DFT results

| Compound | Functional | Result |
|---|---|---|
| cubic BeS(110)/rhombohedral Al2O3(0001), coincidence cell 3 | r2SCAN+rVV10 with HSE06 band edges | valence band discontinuity ΔEv (positive if higher in BeS) 2.04 eV; conduction band discontinuity ΔEc (positive if higher in BeS) -2.08 eV |
| P4/nmm LaCuOS(101) on F-43m BN(110) | r2SCAN+rVV10 with HSE06 band edges | valence band discontinuity ΔEv (positive if higher in LaCuOS) 1.06 eV; conduction band discontinuity ΔEc (positive if higher in LaCuOS) -1.88 eV |
| chalcopyrite MgGeAs2(101)/monoclinic Ta2O5(110) | r2SCAN+rVV10 with HSE06 band edges | valence band discontinuity ΔEv (positive if higher in MgGeAs2) 3.78 eV; conduction band discontinuity ΔEc (positive if higher in MgGeAs2) 0.603 eV |
| I-42m Cu2HgGeS4(001) on F-43m GaP(100) | r2SCAN+rVV10 with HSE06 band edges | valence band discontinuity ΔEv (positive if higher in Cu2HgGeS4) -0.977 eV; conduction band discontinuity ΔEc (positive if higher in Cu2HgGeS4) -2.11 eV |
| monoclinic La2SiO5(100)/monoclinic TiS3(001) | r2SCAN+rVV10 with HSE06 band edges | valence band discontinuity ΔEv (positive if higher in La2SiO5) -0.314 eV; conduction band discontinuity ΔEc (positive if higher in La2SiO5) 4.84 eV |
| P42/mnm CoF2(100) on P4/nmm LiOH(001) | r2SCAN+rVV10 with HSE06 band edges | valence band discontinuity ΔEv (positive if higher in CoF2) -1.78 eV; conduction band discontinuity ΔEc (positive if higher in CoF2) -3.00 eV |
| I4/mmm Ba2PbO4(001) on Pm-3m BaSnO3(100) | r2SCAN+rVV10 with HSE06 band edges | valence band discontinuity ΔEv (positive if higher in Ba2PbO4) 0.164 eV; conduction band discontinuity ΔEc (positive if higher in Ba2PbO4) -0.0107 eV |
| Pnma YF3(111) on C2/m As2Te3(001) | r2SCAN+rVV10 with HSE06 band edges | valence band discontinuity ΔEv (positive if higher in YF3) -5.12 eV; conduction band discontinuity ΔEc (positive if higher in YF3) 4.52 eV |
| Fm-3m MgO(100) on F-43m LuNiSb(100), fit 4 | r2SCAN+rVV10 with HSE06 band edges | valence band discontinuity ΔEv (positive if higher in MgO) -3.51 eV; conduction band discontinuity ΔEc (positive if higher in MgO) 2.84 eV |
| rhombohedral MgAl2Se4(0001)/cubic BP(110) | r2SCAN+rVV10 with HSE06 band edges | valence band discontinuity ΔEv (positive if higher in MgAl2Se4) 0.532 eV; conduction band discontinuity ΔEc (positive if higher in MgAl2Se4) 0.540 eV |
| P-3m1 ZrSe2(0001) on P42/mnm MgF2(110) | r2SCAN+rVV10 with HSE06 band edges | valence band discontinuity ΔEv (positive if higher in ZrSe2) 5.53 eV; conduction band discontinuity ΔEc (positive if higher in ZrSe2) -3.25 eV |
| rhombohedral Al2O3(01-12)/orthorhombic BaI2(101) | r2SCAN+rVV10 with HSE06 band edges | valence band discontinuity ΔEv (positive if higher in Al2O3) -2.48 eV; conduction band discontinuity ΔEc (positive if higher in Al2O3) 1.82 eV |